Simulation summary

With PBE+D2, we obtain for a L10 NiZn(110) slab (P4/mmm) (11.5 Å slab) a WF of 4.48 eV.

With DFT (PBEsol), we obtain for the (10-10) surface of wurtzite InN (P63mc) (12.3 Å film) an electron affinity of 4.96 eV. In experiments on InN (P63mc), the electron affinity is 5.7 eV.